Calculated properties

When Nb5N6 [P63/mcm] (+1% biaxial strain in the (11-20) plane) is calculated with r²SCAN, the relative change in the (11-20) interplanar spacing is -0.651 %.

When TiSiC2 [P63mc] (+0.8% biaxial strain in the (11-20) plane) is calculated with GGA-PBE, the relative change in the (11-20) interplanar spacing is -0.462 %.

We ran GGA-PBEsol on Ti5CN4 [R-3m] (-3% biaxial strain in the (11-20) plane) and found that its relative change in the (11-20) interplanar spacing is 1.995 %.

We ran PBE+D3(BJ) on PdTeSe [P3m1] (+1% biaxial strain in the (11-20) plane) and found that its relative change in the (11-20) interplanar spacing is -0.975 %.